First-principles data

Ba2Ag4SbAs3 [P-4m2], neutral Ag vacancy (site 3 of 3), 30-atom cell
functional: GGA-PBEsol
density of states within about 0.4 eV of the Fermi energy: 0.368 states/eV per atom

Pt₂In₃ [No. 164]
functional: HSE
density of states within about 0.4 eV of the Fermi energy: 0.194 states/eV per atom

YSc₂Hf₃C₃N₃ [No. 8]
functional: DFT-LDA
density of states within about 0.4 eV of the Fermi energy: 0.137 states/eV per atom

La₂RuNi₃Si₄ [No. 115], neutral Si vacancy defect (site 1 of 3), 30-atom host supercell
functional: r²SCAN
density of states within about 0.4 eV of the Fermi energy: 0.509 states/eV per atom

CoNiSi₄ [No. 59], Al dopant on a Co site, sublattice concentration 1/4
functional: GGA-PBEsol
density of states within about 0.4 eV of the Fermi energy: 0.326 states/eV per atom

Ca4Ni3Bi8 [P-4m2]
functional: HSE
density of states within about 0.4 eV of the Fermi energy: 0.532 states/eV per atom

TiNb₃C₂P₂ [No. 156], Bi dopant on a P site (next to 3 Nb and 3 Ti), sublattice concentration 1/8
functional: r²SCAN+SOC
density of states within about 0.4 eV of the Fermi energy: 0.292 states/eV per atom

MnAl [No. 221]
functional: v2-sregTM
density of states within about 0.4 eV of the Fermi energy: 0.895 states/eV per atom
spin polarization near EF: -76.61 %
max. atomic spin moment ms: 1.882 μ_B
measured: MnAl (τ, P4/mmm): ordered moment 1.94 μB (for Mn)

Mg2Pt3Al [Cmmm], Cd substituting for Mg (site 3 of 3), 1 in 12
functional: GGA-PBEsol
density of states within about 0.4 eV of the Fermi energy: 0.232 states/eV per atom

LiLaSn2 [Cmcm], Lu substituting for La, 25% Lu
functional: r²SCAN
remark: doubtful: the cells may differ in a second way, such as a distortion that only some of them made, so their differences needn't come from the stated change
density of states within about 0.4 eV of the Fermi energy: 0.260 states/eV per atom

RuIrO₄ [No. 65], neutral O vacancy defect (next to 2 Ir and 1 Ru), 24-atom host supercell
functional: GGA-PBEsol
density of states within about 0.4 eV of the Fermi energy: 0.537 states/eV per atom

LuCu₂Si₂ [No. 139]
functional: r²SCAN+D3(BJ)-ATM
density of states within about 0.4 eV of the Fermi energy: 0.202 states/eV per atom

Pt2CuAl [I4/mmm], Sn substituting for Al, 1 in 8
functional: HSEsol
density of states within about 0.4 eV of the Fermi energy: 0.185 states/eV per atom

SrFeRhAs2 [I-4m2], neutral As-on-Fe antisite, 25-atom cell
functional: r²SCAN
density of states within about 0.4 eV of the Fermi energy: 0.534 states/eV per atom

Zr₂PtPdGa₂ [No. 187], neutral Ga vacancy defect (next to 3 Pt), 36-atom host supercell
functional: r²SCAN+SOC
density of states within about 0.4 eV of the Fermi energy: 0.651 states/eV per atom

Mg₂IrCuO₆ [No. 146], neutral Mg vacancy defect (site 1 of 2), 40-atom host supercell
functional: r²SCAN
density of states within about 0.4 eV of the Fermi energy: 0.572 states/eV per atom

Nb₅Te₄ [No. 87]
functional: SCAN+rVV10
density of states within about 0.4 eV of the Fermi energy: 0.593 states/eV per atom

ordered ZrSb₀.₅P₀.₅ [No. 194], Hf dopant on a Zr site, sublattice concentration 1/16
functional: AM05
density of states within about 0.4 eV of the Fermi energy: 0.310 states/eV per atom

V₂RuSi₂ [No. 127]
functional: SG4
density of states within about 0.4 eV of the Fermi energy: 0.940 states/eV per atom

Ba₂Pt₃AuGa₄ [No. 115], Al dopant on a Pt site (4-fold site), sublattice concentration 1/12
functional: N12
density of states within about 0.4 eV of the Fermi energy: 0.554 states/eV per atom

SrNb₅O₈ [No. 83], neutral B interstitial defect, 28-atom host supercell
functional: OFR2
density of states within about 0.4 eV of the Fermi energy: 0.194 states/eV per atom

Hf₃GaN [No. 63]
functional: HSE
density of states within about 0.4 eV of the Fermi energy: 0.388 states/eV per atom

Hf₄N₅ [No. 87]
functional: r²SCAN
density of states within about 0.4 eV of the Fermi energy: 0.180 states/eV per atom

NbMoS₂Se₂, P dopant on a S site (next to 1 Mo and 2 Nb) in a sheet, sublattice concentration 1/12
functional: r²SCAN
density of states within about 0.4 eV of the Fermi energy: 0.460 states/eV per atom